Simulation summary

| compound | space group | system | functional | result | experiment |
|---|---|---|---|---|---|
| B2NAs | P-6m2 | - | rev-vdW-DF2 | density ρ 3.418 g cm⁻³; mean nearest-neighbour distance 1.764 angstrom; lattice constant a 3.055 angstrom; average distance from the As site to its 3 nearest neighbors 1.764 angstrom | - |
| spinel Co2TiO4 | Fd-3m | - | DFT-PBEsol | density ρ 5.324 g cm⁻³; mean nearest-neighbour distance 1.898 angstrom; lattice constant a 8.307 angstrom; average distance from the Co site to its 6 nearest neighbors 2.056 angstrom | density = 5.07 g/cm³ (spinel, X-ray density), a = 8.43 Å (spinel) |
| cubic SnTe | - | (001) in-plane biaxial strain of -1.5% | DFT-PBEsol | density ρ 6.787 g cm⁻³; mean nearest-neighbour distance 3.096 angstrom; shortest center-to-vertex distance in the Te coordination polyhedron 3.096 angstrom; d_max from Te to its first coordination shell 3.143 angstrom; (001) out-of-plane strain 0.010 % | unstrained SnTe (Fm-3m): density = 6.445 g/cm³ (single crystal, 300 K) |
| ordered Ta₀.₅Nb₀.₅C | P6̄m2, no. 187 | - | DFT-PBEsol | density ρ 9.589 g cm⁻³; mean nearest-neighbour distance 2.124 angstrom; lattice constant a 3.678 angstrom; lattice parameter c 4.402 angstrom; average distance from the C site to its 4 nearest neighbors 2.143 angstrom | - |
| ordered Al₀.₂₅Ga₀.₇₅N | Pm3̄m, no. 221 | - | DFT-PBE | density ρ 6.425 g cm⁻³; mean nearest-neighbour distance 2.113 angstrom; lattice constant a 4.227 angstrom; average distance from the Al site to its 6 nearest neighbors 2.113 angstrom | - |
| IrNi3Si2 | P-3m1 | - | DFT-PBE | density ρ 10.06 g cm⁻³; mean nearest-neighbour distance 2.381 angstrom; lattice constant a 3.947 angstrom; lattice parameter c 5.191 angstrom; average distance from the Ir site to its 14 nearest neighbors 2.647 angstrom | - |
| CMg₃Te | Pm3̄m, no. 221 | (001) in-plane biaxial strain of -1.2% | DFT-PBEsol | density ρ 4.044 g cm⁻³; mean nearest-neighbour distance 2.394 angstrom; shortest center-to-vertex distance in the Mg coordination polyhedron 2.203 angstrom; d_max from Mg to its first coordination shell 2.247 angstrom; (001) out-of-plane strain 0.791 % | - |
| PdSn₄Y₂Zn | P4/mmm, no. 123 | - | DFT-PBEsol | density ρ 7.857 g cm⁻³; mean nearest-neighbour distance 3.093 angstrom; lattice constant a 4.490 angstrom; lattice parameter c 8.644 angstrom; average distance from the Zn site to its 12 nearest neighbors 3.167 angstrom | - |
| ordered MgSe₀.₂₅Te₀.₇₅ | Pm, no. 6 | - | DFT-PBEsol | density ρ 3.694 g cm⁻³; mean nearest-neighbour distance 2.682 angstrom; lattice constant a 7.246 angstrom; lattice parameter b 4.472 angstrom; lattice parameter c 7.756 angstrom; angle β between the conventional lattice vectors a and c 90.04 ° | - |
| BiF₃ | Fm3̄m, no. 225 | Fm-3m starting geometry | DFT-PBEsol | density ρ 9.573 g cm⁻³; lattice constant a 5.693 angstrom | density = 8.3 g/cm³ (cubic, 298 K), a = 5.86 Å (cubic) |
| MnN₄Sc₂Si | P6̄m2, no. 187 | - | DFT-PBEsol | density ρ 4.178 g cm⁻³; mean nearest-neighbour distance 1.968 angstrom; lattice constant a 3.519 angstrom; lattice parameter c 8.484 angstrom; average distance from the Mn site to its 3 nearest neighbors 2.032 angstrom | - |
| C₂HfNb₂Si | P3m1, no. 156 | - | DFT-PBE | density ρ 8.387 g cm⁻³; mean nearest-neighbour distance 2.301 angstrom; lattice constant a 3.238 angstrom; lattice parameter c 9.080 angstrom; average distance from the Nb site to its first coordination shell 2.244 angstrom | - |
| C₂NbW | R3̄m, no. 166 | - | DFT-PBEsol | density ρ 11.77 g cm⁻³; mean nearest-neighbour distance 2.187 angstrom; lattice constant a 3.109 angstrom; lattice parameter c 15.20 angstrom; average distance from the Nb site to its 6 nearest neighbors 2.217 angstrom | - |
| CaO₂Sn | P4mm, no. 99 | - | rev-vdW-DF2 | density ρ 4.521 g cm⁻³; mean nearest-neighbour distance 2.216 angstrom; lattice constant a 3.971 angstrom; lattice parameter c 4.443 angstrom; average distance from the Ca site to its 4 nearest neighbors 2.264 angstrom | - |
| GeHgOSn | R3m, no. 160 | - | DFT (r2SCAN) | density ρ 7.077 g cm⁻³; mean nearest-neighbour distance 2.256 angstrom; lattice constant a 4.166 angstrom; lattice parameter c 19.10 angstrom; average distance from the Ge site to its 4 nearest neighbors 2.565 angstrom | - |
| Co3In2P2 | R-3m | - | DFT-PBEsol | density ρ 7.426 g cm⁻³; mean nearest-neighbour distance 2.300 angstrom; lattice constant a 5.194 angstrom; lattice parameter c 13.45 angstrom; average distance from the P site to its 3 nearest neighbors 2.162 angstrom | - |